{"formula": "α-dilithium oxide", "case": "shear strain of +2.25% between the [001] and [110] directions", "measured": "unstrained Li2O (Fm-3m): static permittivity = 8.1 (single crystal, 298 K)", "xc": "r²SCAN+D3(BJ)", "static dielectric constant κ": 7}